Computed values

[RPBE//rev-vdW-DF2] H(ads) on Mo(321) precovered with C5H5 at 2.4 groups/nm², cell cross-section 1.67 nm^2 (remark: the same calculation in rev-vdW-DF2 missed its lab check on clean surfaces; the layer has a lower arrangement that the search missed): ΔE_form, H2(g) reference = -0.53 eV
[optB88-vdW//rev-vdW-DF2] cyclo[CCHCHCHCH](ads) on Ir(100) (remark: the same calculation in rev-vdW-DF2 missed its lab check): energy of formation from CH4(g) and H2(g) = 4.21 eV
[rev-vdW-DF2] CH2OH on CH2CHCHCH2/Ru(0001) at a precoverage of 2.0 CH2CHCHCH2/nm², cell cross-section 1.02 nm^2 (remark: this method missed its lab check on clean surfaces): formation energy w.r.t. CH4(g) + H2O(g) + H2(g) = 0.96 eV, ΔΔE_ads vs. clean surface (positive = weaker binding) = 0.18 eV
[DD-PBE0] V_OH defect (one H inside an O vacancy) in a-In-Ga-Mg-O with In:Ga:Mg = 1:1:1, site-averaged, E_F at the CBM, relative to ½O2 and ½H2 (remark: a learned potential made the glass; not checked against measurements; some of its traps are shallow in r2SCAN, and may ionise in a larger cell): defect formation energy, q = -1 = 3.76 eV
[RPBE//rev-vdW-DF2] Al(C2H5)(CH3) on the Al-terminated (110) surface of D0₂₃ ZrAl3 (remark: the same calculation in rev-vdW-DF2 missed its lab check; some starts fell apart, so it may be short-lived): formation energy relative to Al(s), CH4(g) and H2(g) = 2.09 eV
[r²SCAN+rVV10//rev-vdW-DF2] Al(C2H5)(EtCp) adsorbed on Al-terminated NiAl(100) (remark: the same calculation in rev-vdW-DF2 missed its lab check; an adsorbate's ring lies on the surface, and has nearly left its metal; some starts fell apart, so it may be short-lived): formation energy relative to Al(s), CH4(g) and H2(g) = 7.15 eV
[rev-vdW-DF2] Al(hfac)(CH3) adsorbed on Rh(100), hfac: hexafluoroacetylacetonate (remark: this method missed its lab check): formation energy with Al(s), CH4(g), H2O(g), HF(g) and H2(g) as reference species = 5.50 eV
[RPBE//rev-vdW-DF2] HfHCpN adsorbed on Hf/N-terminated HfN(100) (remark: the same calculation in rev-vdW-DF2 missed its lab check): formation energy (reference phases: Hf(s), CH4(g), NH3(g), H2(g)) = 4.45 eV